Computed values

- langasite-type Sr$_{3}$Fe$_{3}$Si$_{2}$NbO$_{14}$, spins parallel: r2SCAN meta-GGA cell volume per atom 13 Å³ per atom